Relaxed structures from a DFT study of C on O's site next to Y on Zr's site in HfZrO4 (Pc); polar orthorhombic phase, Hf and Zr in alternate (001) planes, at a 4-fold site of O

They can include metastable forms, forms that only their symmetry keeps from distorting, and reference structures, such as a clean host or a free molecule. Many lattices were held, and may come from another functional. Learned potentials proposed many of the starting structures, and made any amorphous part.

A supercell with the defect (1 C, 16 Hf, 63 O, 1 Y and 15 Zr atoms, charge +2, net moment 1 μB), relaxed in r2SCAN:
96
Lattice="10.5309 0 -0.0159 -0.0154 5.0511 10.1562 5.2654 -10.1022 -0.008" pbc="T T T"
Hf 10.729 -8.948 0.006
Hf 8.084 -6.229 0.026
Hf 13.316 -6.211 -0.013
Hf 5.389 -3.851 0.037
Hf 8.073 -1.147 0.032
Hf 5.444 -8.866 0.058
O 1.429 -0.17 1.23
O 6.661 -5.244 1.259
O 11.928 -5.23 1.251
O 4.019 -4.852 1.256
O 9.315 -4.835 1.251
O 6.693 -0.184 1.279
O 4.064 0.196 1.262
O 9.321 0.195 1.302
O 11.242 -7.952 1.825
O 13.849 -7.221 1.785
O 5.934 -2.897 1.839
O 11.228 -2.868 1.757
O 3.326 -2.156 1.779
O 8.575 -2.16 1.823
O 5.963 -7.952 1.863
O 8.573 -7.183 1.863
Zr 5.108 -6.213 2.513
Zr 10.377 -6.237 2.512
Zr 7.741 -3.902 2.499
Zr 13.001 -3.845 2.5
Zr 5.109 -1.183 2.547
Zr 10.376 -1.216 2.517
Zr 2.539 1.159 2.502
Zr 7.746 1.194 2.57
O 1.294 -0.245 3.736
O 6.501 -5.255 3.815
O 11.789 -5.249 3.778
O 9.137 -4.86 3.786
O 3.875 -4.832 3.795
O 6.496 -0.202 3.826
O 3.881 0.202 3.829
O 9.151 0.174 3.934
O 7.212 -7.901 4.338
O 15.08 -7.217 4.289
O 7.144 -2.905 4.33
O 12.445 -2.862 4.329
O 9.8 -2.212 4.341
O 12.451 -7.909 4.358
O 9.834 -7.221 4.389
O 4.54 -2.192 4.371
Hf 10.815 1.183 4.829
Hf 13.329 -6.192 4.96
Hf 10.717 -3.903 5.027
Hf 8.001 -1.279 5.002
Hf 8.091 -6.194 5.05
Hf 5.417 -3.906 5.053
Hf 2.82 -1.173 5.073
Hf 5.459 1.186 5.094
O 11.927 -0.054 6.246
O 11.977 -5.376 6.314
O 9.297 -4.853 6.31
O 14.553 -4.896 6.331
O 6.79 -0.152 6.341
O 4.092 0.164 6.349
O 6.672 -5.24 6.354
C 9.6 1.657 6.675
O 11.244 -3.052 6.808
O 8.565 -2.065 6.82
O 8.713 2.726 6.786
O 5.937 -2.888 6.858
O 3.279 -2.145 6.906
O 10.883 2.141 6.921
O 5.919 2.16 6.938
O 3.229 2.886 6.881
Zr 10.341 -6.214 7.597
Zr 12.959 -3.89 7.566
Zr 7.761 -3.793 7.594
Zr 5.089 -1.217 7.63
Zr 2.522 1.157 7.647
Zr 5.15 -6.015 7.738
Y 10.486 -1.282 7.711
Zr 7.591 1.14 7.787
O 11.768 -5.254 8.88
O 6.502 -5.122 8.906
O 9.116 -4.838 8.87
O 14.394 -4.818 8.909
O 6.42 -0.18 8.928
O 11.824 -0.078 8.93
O 3.844 0.208 8.896
O 9.081 0.172 8.911
O 12.361 -2.797 9.344
O 1.827 2.311 9.338
O 7.131 -2.801 9.409
O 4.508 2.869 9.421
O 9.753 2.89 9.4
O 4.508 -2.166 9.457
O 7.125 2.21 9.507
O 9.751 -2.236 9.587
Hf 10.678 1.198 10.127
Hf 2.8 3.903 10.139

A supercell with the defect (1 C, 16 Hf, 63 O, 1 Y and 15 Zr atoms, charge +2, net moment 1 μB), relaxed in HSE06:
96
Lattice="10.5309 0 -0.0159 -0.0154 5.0511 10.1562 5.2654 -10.1022 -0.008" pbc="T T T"
Hf 10.727 -8.942 0.019
Hf 8.083 -6.238 0.036
Hf 13.313 -6.214 -0.003
Hf 5.388 -3.844 0.045
Hf 8.072 -1.153 0.041
Hf 5.443 -8.858 0.07
O 1.446 -0.153 1.234
O 6.672 -5.233 1.266
O 11.939 -5.218 1.261
O 4.03 -4.861 1.264
O 9.325 -4.847 1.26
O 6.707 -0.172 1.286
O 4.076 0.185 1.272
O 9.334 0.184 1.311
O 11.244 -2.851 1.741
O 5.98 -7.93 1.846
O 11.258 -7.935 1.812
O 13.865 -7.237 1.772
O 5.948 -2.881 1.826
O 3.341 -2.172 1.765
O 8.589 -2.178 1.808
O 8.59 -7.2 1.853
Zr 5.107 -6.211 2.522
Zr 10.374 -6.239 2.524
Zr 7.74 -3.902 2.506
Zr 13 -3.84 2.508
Zr 10.375 -1.221 2.525
Zr 2.539 1.159 2.512
Zr 5.107 -1.186 2.559
Zr 7.745 1.198 2.577
O 1.279 -0.232 3.736
O 6.489 -5.244 3.819
O 11.779 -5.238 3.785
O 9.124 -4.873 3.789
O 3.862 -4.841 3.8
O 6.487 -0.191 3.829
O 3.868 0.188 3.833
O 9.143 0.165 3.94
O 7.2 -7.892 4.326
O 12.443 -7.897 4.342
O 15.07 -7.226 4.273
O 7.134 -2.895 4.314
O 12.433 -2.847 4.306
O 9.788 -2.226 4.318
O 9.826 -7.233 4.376
O 4.53 -2.203 4.354
Hf 10.811 1.187 4.832
Hf 13.324 -6.192 4.966
Hf 10.716 -3.895 5.036
Hf 7.997 -1.285 5.008
Hf 8.091 -6.2 5.06
Hf 5.417 -3.901 5.062
Hf 2.821 -1.179 5.082
Hf 5.462 1.191 5.106
O 11.988 -5.361 6.324
O 9.311 -4.865 6.317
O 14.564 -4.903 6.34
O 6.812 -0.139 6.345
O 11.94 -0.041 6.253
O 6.682 -5.23 6.365
O 4.107 0.152 6.358
C 9.606 1.664 6.679
O 11.268 -3.028 6.787
O 5.953 -2.868 6.842
O 8.582 -2.087 6.803
O 8.715 2.714 6.783
O 3.298 -2.163 6.891
O 5.932 2.175 6.927
O 10.875 2.156 6.912
O 3.239 2.869 6.869
Zr 10.342 -6.215 7.607
Zr 12.959 -3.887 7.575
Zr 7.756 -3.792 7.602
Zr 5.087 -1.222 7.642
Y 10.486 -1.289 7.73
Zr 2.522 1.159 7.659
Zr 5.145 -6.015 7.751
Zr 7.593 1.143 7.796
O 11.751 -5.238 8.884
O 6.485 -5.108 8.909
O 9.098 -4.853 8.871
O 14.379 -4.831 8.912
O 6.404 -0.16 8.926
O 11.812 -0.066 8.936
O 3.828 0.195 8.9
O 9.064 0.156 8.918
O 12.346 -2.78 9.325
O 1.819 2.324 9.32
O 7.116 -2.785 9.388
O 4.496 -2.177 9.442
O 4.498 2.857 9.405
O 9.744 2.882 9.388
O 7.115 2.223 9.493
O 9.734 -2.255 9.571
Hf 10.676 1.203 10.137
Hf 2.799 3.897 10.146

A supercell with the defect (1 C, 16 Hf, 63 O, 1 Y and 15 Zr atoms, charge +2, net moment 1 μB), relaxed in PBEsol:
96
Lattice="10.5309 0 -0.0159 -0.0154 5.0511 10.1562 5.2654 -10.1022 -0.008" pbc="T T T"
Hf 10.73 -8.95 0.004
Hf 8.084 -6.229 0.026
Hf 13.318 -6.213 -0.014
Hf 5.391 -3.851 0.036
Hf 8.074 -1.148 0.029
Hf 5.445 -8.863 0.058
O 1.429 -0.169 1.238
O 6.662 -5.244 1.269
O 11.929 -5.228 1.257
O 4.021 -4.854 1.264
O 9.316 -4.837 1.259
O 6.692 -0.184 1.285
O 4.065 0.195 1.27
O 9.319 0.194 1.306
O 11.248 -7.946 1.818
O 13.856 -7.225 1.783
O 5.941 -2.893 1.836
O 11.233 -2.864 1.754
O 3.332 -2.161 1.776
O 8.581 -2.166 1.817
O 5.968 -7.948 1.862
O 8.578 -7.188 1.859
Zr 5.106 -6.213 2.515
Zr 10.374 -6.237 2.51
Zr 7.739 -3.903 2.498
Zr 12.999 -3.847 2.499
Zr 5.107 -1.182 2.547
Zr 10.374 -1.212 2.514
Zr 2.535 1.157 2.503
Zr 7.743 1.192 2.566
O 1.294 -0.251 3.739
O 6.5 -5.254 3.82
O 11.787 -5.251 3.778
O 9.135 -4.858 3.789
O 3.874 -4.832 3.796
O 6.495 -0.2 3.829
O 3.879 0.201 3.833
O 9.148 0.175 3.928
O 7.213 -7.902 4.332
O 15.08 -7.215 4.291
O 7.145 -2.906 4.324
O 12.447 -2.867 4.324
O 9.8 -2.209 4.335
O 12.452 -7.912 4.352
O 9.834 -7.219 4.381
O 4.541 -2.19 4.365
Hf 10.813 1.18 4.829
Hf 13.326 -6.19 4.957
Hf 10.718 -3.903 5.025
Hf 8.003 -1.279 5.001
Hf 8.091 -6.194 5.05
Hf 5.417 -3.905 5.054
Hf 2.821 -1.175 5.073
Hf 5.458 1.186 5.092
O 11.972 -5.372 6.319
O 9.297 -4.853 6.318
O 14.548 -4.896 6.336
O 6.781 -0.158 6.348
O 11.928 -0.05 6.254
O 6.672 -5.24 6.363
O 4.09 0.165 6.357
C 9.597 1.66 6.679
O 11.248 -3.041 6.802
O 8.568 -2.068 6.82
O 8.712 2.723 6.784
O 5.94 -2.887 6.858
O 3.287 -2.15 6.904
O 10.874 2.139 6.934
O 5.923 2.164 6.933
O 3.233 2.881 6.879
Zr 10.336 -6.215 7.596
Zr 12.953 -3.89 7.562
Zr 7.759 -3.793 7.594
Zr 5.088 -1.216 7.627
Zr 2.521 1.153 7.649
Zr 5.145 -6.006 7.741
Y 10.484 -1.282 7.716
Zr 7.588 1.135 7.783
O 11.765 -5.254 8.881
O 6.502 -5.121 8.912
O 9.113 -4.839 8.874
O 14.391 -4.815 8.911
O 6.42 -0.183 8.935
O 11.823 -0.08 8.934
O 3.843 0.207 8.9
O 9.083 0.174 8.915
O 12.36 -2.798 9.335
O 1.828 2.308 9.332
O 7.132 -2.804 9.404
O 4.508 2.869 9.415
O 9.755 2.895 9.394
O 4.509 -2.163 9.451
O 7.124 2.208 9.5
O 9.75 -2.236 9.58
Hf 10.679 1.199 10.127
Hf 2.801 3.902 10.139

A supercell with the defect (1 C, 16 Hf, 63 O, 1 Y and 15 Zr atoms, charge +2, net moment 1 μB), relaxed in RPBE:
96
Lattice="10.5309 0 -0.0159 -0.0154 5.0511 10.1562 5.2654 -10.1022 -0.008" pbc="T T T"
Hf 5.446 -8.871 0.049
Hf 10.73 -8.947 -0.011
Hf 8.09 -6.228 0.01
Hf 5.392 -3.855 0.026
Hf 8.073 -1.148 0.024
O 11.914 -5.241 1.241
O 9.299 -4.822 1.243
O 1.41 -0.188 1.229
O 6.648 -5.259 1.253
O 4.004 -4.84 1.251
O 6.674 -0.199 1.274
O 4.05 0.207 1.255
O 9.303 0.207 1.296
O 11.225 -7.964 1.845
O 13.836 -7.207 1.811
O 11.211 -2.883 1.781
O 3.312 -2.144 1.803
O 5.946 -7.971 1.89
O 8.559 -7.172 1.875
O 5.922 -2.91 1.857
O 8.559 -2.147 1.854
Zr 5.103 -6.212 2.502
Zr 10.371 -6.233 2.496
Zr 7.734 -3.907 2.489
Zr 12.994 -3.849 2.489
Zr 5.104 -1.178 2.535
Zr 10.37 -1.211 2.506
Zr 2.533 1.156 2.491
Zr 7.736 1.189 2.557
O 1.303 -0.266 3.727
O 6.51 -5.267 3.803
O 11.793 -5.262 3.762
O 3.883 -4.817 3.782
O 9.147 -4.839 3.776
O 6.501 -0.214 3.816
O 3.889 0.216 3.818
O 9.149 0.189 3.919
O 15.103 -7.191 4.311
O 7.235 -7.924 4.352
O 9.851 -7.197 4.399
O 7.167 -2.928 4.351
O 12.467 -2.891 4.355
O 4.562 -2.169 4.39
O 9.83 -2.177 4.379
O 7.203 2.171 4.379
Hf 10.809 1.18 4.817
Hf 13.327 -6.192 4.946
Hf 8.089 -6.193 5.039
Hf 5.415 -3.908 5.045
Hf 10.719 -3.906 5.025
Hf 8.004 -1.276 4.996
Hf 2.818 -1.173 5.064
Hf 5.455 1.187 5.08
O 11.907 -0.066 6.239
O 11.961 -5.386 6.306
O 6.656 -5.257 6.347
O 14.533 -4.888 6.326
O 9.277 -4.84 6.308
O 6.764 -0.167 6.337
O 4.074 0.179 6.344
C 9.595 1.645 6.672
O 11.217 -3.067 6.847
O 8.539 -2.045 6.845
O 8.712 2.725 6.797
O 5.918 -2.908 6.886
O 3.26 -2.129 6.931
O 3.217 2.897 6.902
O 10.878 2.115 6.967
O 5.91 2.153 6.952
Zr 10.337 -6.21 7.586
Zr 12.956 -3.892 7.559
Zr 7.758 -3.797 7.581
Zr 5.086 -1.212 7.615
Zr 2.519 1.148 7.632
Zr 5.145 -6.01 7.724
Y 10.469 -1.258 7.668
Zr 7.586 1.129 7.769
O 11.78 -5.278 8.868
O 6.517 -5.145 8.896
O 9.129 -4.82 8.861
O 14.405 -4.804 8.898
O 6.436 -0.207 8.92
O 11.832 -0.108 8.911
O 3.858 0.222 8.884
O 9.098 0.191 8.89
O 7.161 -2.834 9.432
O 12.403 -2.843 9.379
O 1.853 2.277 9.361
O 4.532 2.892 9.438
O 9.776 2.913 9.421
O 4.535 -2.144 9.472
O 7.149 2.183 9.518
O 9.79 -2.198 9.59
Hf 13.303 -1.165 10.132
Hf 10.683 1.191 10.114
Hf 2.802 3.902 10.131
